Ni₄LaP₃ (space group P4/mmm, tetragonal)
functional: DFT (r2SCAN)
density: 6.64 g/cm³
cohesive energy: 4.92 eV/atom
states at Fermi level: 0.782 per eV per atom

Rb4CrO(CO3)2(HCO3) (space group Pm)
functional: r²SCAN+U
lead of parallel spins over the best other order: -132 meV per magnetic atom